ωB97X-D3(BJ) predicts that gaseous ZnCl2(PH3)⁻ (doublet, in loosely held pieces, anion of: dichloro(phosphine)zinc) has a minimum Zn-Cl distance of 2.281 Å and a Zn–P distance of 4.593 Å.